DFT results

| Crystal | Space group | System | Theory | Remark | Result |
|---|---|---|---|---|---|
| ordered CdSe0.8S0.2 | R3m | - | DFT (r2SCAN) | - | atomic volume 28.1 Å^3/atom |
| rubidium platinum germanide (RbPt5Ge2) | Immm | - | DFT (r2SCAN) | - | B_0 123 GPa |
| AlSr2O3Br | P2_1/c | - | DFT (r2SCAN) | - | formation energy from the elements -3.04 eV/atom |
| CaHf4N6 | Cmcm | - | hybrid DFT (HSE06) | - | calculated band gap E_g 1.54 eV |
| TiBe | Pm-3m | - | DFT-PBEsol | - | G 80 GPa; Young's modulus 199 GPa |
| Pt-Zn-Ga compound PtZnGa | P4_2/mmc | neutral point defect V_Zn, Zn-rich | DFT (r2SCAN) | - | E_form 1.51 eV |
| Ti3GeN2 | P6_3/mmc | temperature: 300 | PET-MAD, anharmonic (SCPH), static frequency at 300 K, on a structure that the potential relaxed and DFT didn't | - | static frequency of the lowest Γ-point optical phonon at 300 K from SCPH with a machine-learned potential 80 cm-1 |
| Cu2SiS3 | Cmc2_1 | gap: HSE06, wavelength: 589, thickness: 500 | r2SCAN with independent particles and HSE06's gap, where absorption reaches 1 per μm | by direct transitions alone, 0.51 eV above the indirect gap | E(α = 1 μm⁻¹) 3.00 eV |
| olivine lithium magnesium phosphate | - | - | DFT (r2SCAN) | - | total magnetic moment per atom 0.00 μB/atom |
| Ca3SbBr3 | Pm-3m | neutral point defect V_Br | r2SCAN+rVV10 | - | change in total cell magnetization due to one vacancy 1 μB |
| Mg-Pd compound MgPd | P4/mmm | (110)-oriented surface | DFT (r2SCAN) | - | γ_surf 1.26 J m-2 |
| Ti-Au-Be compound Ti2AuBe2 | P4/mbm | - | DFT (r2SCAN) | - | formation energy from the elements -0.39 eV/atom |
| ScPr8Cs24Sb15O48 | P3m1 | - | DFT (r2SCAN) | - | clamped-ion permittivity ε_∞ computed with the r2SCAN functional 3.49 |
| NbO5As | P4/n | - | DFT (r2SCAN) | - | self-trapped electron level depth 0.76 eV; self-trapping energy E_ST for electrons 0.21 eV; self-trapping energy of a metal- or metalloid-centered electron polaron 0.21 eV |
| zirconium diselenide (ZrSe2) | P-3m1 | point defect O_i | the study of a defect (r2SCAN+rVV10, against HSE06's band edges) | - | ΔH_f of the defect at E_F = E_VBM + E_g/2 in its most favorable growth limit 1.83 eV; interstitial E_f at E_F = E_g/2 (elemental chemical potential) -1.78 eV |
| Y4Mg3Co2 | P2/m | (100) surface | r2SCAN+rVV10 | - | vacuum work function 3.07 eV |